Calculated properties

With binary-encounter-Bethe (BEB) theory on G0W0 levels//ωB97X-D3(BJ), we obtain for gaseous SiHEt (name: ethylhydridosilicon) (remark: this method missed its lab check) a peak total electron-impact ionization cross section of 10.5 Å².

Calculations on gaseous Sn(acac)2 (name: bis(acetylacetonato)tin) with binary-encounter-Bethe (BEB) theory on Hartree-Fock orbitals with an ωB97M-V threshold (remark: this method missed its lab check) yield a peak total electron-impact ionization cross section of 31.1 Å².

With binary-encounter-Bethe (BEB) theory on Hartree-Fock orbitals with an ωB97M-V threshold, we obtain for gaseous MgH(NMe2) (name: (dimethylamido)hydridomagnesium) (remark: this method missed its lab check) a peak total electron-impact ionization cross section of 11.6 Å².

Calculations on gaseous ZnMe(Me-amd) (name: (N,N'-dimethylacetamidinato)(methyl)zinc) with binary-encounter-Bethe (BEB) theory on Hartree-Fock orbitals with an ωB97M-V threshold (remark: this method missed its lab check) yield a peak total electron-impact ionization cross section of 19.8 Å².

With binary-encounter-Bethe (BEB) theory on G0W0 levels//ωB97X-D3(BJ), we obtain for gaseous MoBr2(CO) (name: dibromo(carbonyl)molybdenum) (remark: not checked against measurements) a peak total electron-impact ionization cross section of 17.2 Å² and an electron energy at the peak of the ionization cross section of 66 eV.

With binary-encounter-Bethe (BEB) theory on Hartree-Fock orbitals with an ωB97M-V threshold, we obtain for gaseous AlHCl2 (name: dichlorohydridoaluminium) (remark: this method missed its lab check) a peak total electron-impact ionization cross section of 9.18 Å².

Calculations on gaseous IrCp(N2) (name: (cyclopentadienyl)(dinitrogen)iridium) with binary-encounter-Bethe (BEB) theory on G0W0 levels//ωB97X-D3(BJ) (remark: not checked against measurements) yield a peak total electron-impact ionization cross section of 23.3 Å² and an electron energy at the peak of the ionization cross section of 72 eV.

With binary-encounter-Bethe (BEB) theory on Hartree-Fock orbitals with an ωB97M-V threshold, we obtain for gaseous LaEt2(OH) (name: diethyl(hydroxo)lanthanum) (remark: not checked against measurements) a peak total electron-impact ionization cross section of 19.5 Å² and an electron energy at the peak of the ionization cross section of 72 eV.

With binary-encounter-Bethe (BEB) theory on G0W0 levels//ωB97X-D3(BJ), we obtain for gaseous Ir(CO)(NO) (name: carbonyl(nitrosyl)iridium) (remark: not checked against measurements) a peak total electron-impact ionization cross section of 13.2 Å² and an electron energy at the peak of the ionization cross section of 81 eV.

Calculations on gaseous GaMe2(Me-amd) (name: (N,N'-dimethylacetamidinato)dimethylgallium) with binary-encounter-Bethe (BEB) theory on G0W0 levels//ωB97X-D3(BJ) (remark: this method missed its lab check) yield a peak total electron-impact ionization cross section of 25.5 Å².

With binary-encounter-Bethe (BEB) theory on G0W0 levels//ωB97X-D3(BJ), we obtain for gaseous Rh(N2) (name: (dinitrogen)rhodium) (remark: not checked against measurements) a peak total electron-impact ionization cross section of 11.3 Å² and an electron energy at the peak of the ionization cross section of 75 eV.

With binary-encounter-Bethe (BEB) theory on G0W0 levels//ωB97X-D3(BJ), we obtain for gaseous Hf(OEt)3 (name: triethoxohafnium) (remark: not checked against measurements) a peak total electron-impact ionization cross section of 28.6 Å² and an electron energy at the peak of the ionization cross section of 76 eV.

Calculations on gaseous InMe(acac) (name: (acetylacetonato)(methyl)indium) with binary-encounter-Bethe (BEB) theory on Hartree-Fock orbitals with an ωB97M-V threshold (remark: this method missed its lab check) yield a peak total electron-impact ionization cross section of 20.6 Å².

Calculations on gaseous SbMe2(NHMe) (name: dimethyl(methylamido)antimony) with binary-encounter-Bethe (BEB) theory on G0W0 levels//ωB97X-D3(BJ) (remark: this method missed its lab check) yield a peak total electron-impact ionization cross section of 17.4 Å².

With binary-encounter-Bethe (BEB) theory on Hartree-Fock orbitals with an ωB97M-V threshold, we obtain for gaseous Ge(MeCp)2 (name: bis(methylcyclopentadienyl)germanium) (remark: this method missed its lab check) a peak total electron-impact ionization cross section of 31.0 Å².

Calculations on gaseous W(CO)4(PMe3) (name: tetracarbonyl(trimethylphosphine)tungsten) with binary-encounter-Bethe (BEB) theory on G0W0 levels//ωB97X-D3(BJ) (remark: not checked against measurements) yield a peak total electron-impact ionization cross section of 32.6 Å² and an electron energy at the peak of the ionization cross section of 76 eV.